When ordered Ta$_{1.5}$Nb$_{2.5}$Au (Amm2) (external pressure of 2 GPa) is calculated with HSE, the calculated E$_g$ is 0.0 eV.

When CuIn$_4$ (Pm$\bar{3}$m) is calculated with HSEsol (remark: doubtful), the DOS within ~0.2 eV of E$_F$ is 0.364 states/eV per atom.

We ran GGA-PBEsol on Hf$_2$WAl$_3$ (R$\bar{3}$m) ([0001] axis strained by +3%, remaining dimensions unchanged) (remark: without LO-TO splitting) and found that its ω$_{max}$(Γ) is 485 1/cm.

When HfW$_2$VC$_4$ (P4/mmm) is calculated with r²SCAN, the V/N is 11 A^3/atom.

We ran GGA-PBEsol on ordered ZnSe$_{0.4}$Te$_{0.6}$ (R3m) and found that its formation energy from the elements is -0.5 eV/atom.

We ran r2SCAN+rVV10 on IrPt$_2$Pd (P4/mmm) and found that its DOS within ~0.2 eV of E$_F$ is 1.592 states/eV per atom and its mean carrier speed at the Fermi energy is 3.108 10⁵ m/s.

We ran r²SCAN on ScInGaN$_3$ (P3m1) (-0.75% [0001] uniaxial strain) and found that its E$_{strained}$ − E$_{unstrained}$ is 0.818 meV/atom and its axial stress under uniaxial loading (tensile positive) is -2.901 GPa.

When ZnSc$_2$Zr (P4/mmm) is calculated with WC, the formation energy from the elements is -0.2 eV/atom.

When Ba2Zn2SiGe (P-6m2) is calculated with GGA-PBEsol, the elastic stiffness c33 is 71.99 GPa, the elastic stiffness c44 is 30.88 GPa, the direction-averaged Drude plasma frequency is 2.221 eV, the Drude ħω_p (ab-plane component) is 2.552 eV, the unscreened plasma frequency along c is 1.332 eV and the direction-averaged ρλ is 45.73 10⁻¹⁶ Ω m².

When MnCN$_2$ (P$\bar{6}$m2) (lattice fixed to that of FeCN$_2$) is calculated with GGA-PBEsol, the mean nearest-neighbor separation is 1.458 Å and the average of the 6 shortest interatomic distances from the Mn site is 2.109 Å.

We ran r2SCAN+rVV10 on Sn$_2$ZrSe$_6$ (R$\bar{3}$) (remark: doubtful: it includes the strain energy of another functional's geometry) and found that its formation energy from the elements is -0.8 eV/atom.

We ran BEEF-vdW on alpha-ThSi2-type LaSi$_2$ (remark: without LO-TO splitting) and found that its ω$_{max}$(Γ) is 415 1/cm.

When InAl$_3$BAs$_5$ (R3m) is calculated with r2SCAN+SOC (remark: doubtful: it includes the strain energy of another functional's geometry), the formation energy from the elements is -0.3 eV/atom.

We ran HSE on Al3AgIrMo3 (P3m1, trigonal) and found that its calculated E$_g$ is 0.0 eV.

When zincblende GaN (F$\bar{4}$3m) (+3% (110) biaxial strain) is calculated with GGA-PBEsol, the wavenumber of the lowest-lying optical phonon at the Brillouin zone centre (negative if imaginary) is 481.5 1/cm, the direction-averaged lattice contribution to the thermal conductivity at 300 K is 140.6 W/m·K and the isotopically pure lattice thermal conductivity κ$_{pure}$ at 300 K, averaged over x, y and z is 184.5 W/m·K. As measured, unstrained GaN (wurtzite, P63mc) has a thermal conductivity of 2.2 W/(cm K) (300 K).

When Sr2P (I41/amd) is calculated with LDA, the DOS within ~0.2 eV of E$_F$ is 0.800 states/eV per atom.

We ran GGA-PBEsol on Rb2HgF6 (Fm-3m) (remark: without LO-TO splitting) and found that its ω$_{max}$(Γ) is 461 1/cm.

When CsPbInCl$_6$ (P312) is calculated with DD-r2SCANH, the calculated E$_g$ is 6.5 eV.

We ran GGA-PBEsol on LaScO$_3$ (R3c) (remark: without LO-TO splitting) and found that its ω$_{max}$(Γ) is 679 1/cm.

We ran GGA-PBEsol on ordered Ba$_{0.75}$Sr$_{0.25}$C$_2$ (C2) (remark: without LO-TO splitting) and found that its ω$_{max}$(Γ) is 1861 1/cm.

We ran r²SCAN on RbK2ScBr6 (R3) and found that its formation energy from the elements is -2.1 eV/atom.

When Mo$_3$Cu$_2$ (I4/mmm) is calculated with GGA-PBEsol, the wavenumber of the lowest-lying optical phonon at the Brillouin zone centre (negative if imaginary) is 125.6 1/cm.

When Bi$_2$S$_2$Se (R$\bar{3}$m) (-0.8% [1$\bar{1}$00] uniaxial strain) is calculated with HSE06+D3(BJ) (remark: without LO-TO splitting), the ω$_{max}$(Γ) is 275 1/cm.

We ran r²SCAN on LaCN$_2$I (P2$_1$/m) (remark: doubtful: two programs disagree under PBEsol) and found that its electron effective mass m* is 1.79 m0.

We ran r2SCAN0 on Ge5Si (P3m1) (+1.6% uniaxial strain along [0001], other dimensions held) (remark: doubtful: the run may have ended in a false, metastable or unconverged electronic or spin state) and found that its calculated E$_g$ is 1.7 eV.

We ran PET-OMAD-S+D3(BJ) (machine-learned potential) on TeS$_2$ (R$\bar{3}$m) (-2% (0001) biaxial strain) (remark: doubtful: it relaxed to a cell whose proportions differ from the given one's by over 8%) and found that its wavenumber of the lowest-lying optical phonon at the Brillouin zone centre (negative if imaginary) is 123.1 1/cm.

We ran r²SCAN on InGa$_5$Bi$_6$ (P3m1) (-2% (0001) biaxial strain) (remark: doubtful) and found that its E$_{strained}$ − E$_{unstrained}$ is 7.313 meV/atom.

When W$_3$Fe (Cmmm) is calculated with HSE, the calculated E$_g$ is 0.0 eV.

When AgPbAlTe$_3$ (Cm) is calculated with HSE, the density ρ is 5.737 g/cm^3, the mean nearest-neighbor separation is 2.728 Å, the lattice constant a is 14.27 Å, the lattice parameter b is 4.400 Å, the lattice parameter c is 7.173 Å and the conventional unit-cell parameter β is 111.3 °.

When LiNbO3-type ZnSnO$_3$ (R3c) ([0001] axis strained by +2.25%, remaining dimensions unchanged) is calculated with rigid-ion Morse (force field), the E$_{strained}$ − E$_{unstrained}$ is 5.197 meV/atom and the axial stress under uniaxial loading (tensile positive) is 6.620 GPa.

When antiperovskite Mg$_3$NAs (Pm$\bar{3}$m) is calculated with PBEsol0, the V/N is 15 A^3/atom.

When CaBi$_2$HfO$_6$ (R3) is calculated with r²SCAN, the wavenumber of the lowest-lying optical phonon at the Brillouin zone centre (negative if imaginary) is 72.06 1/cm.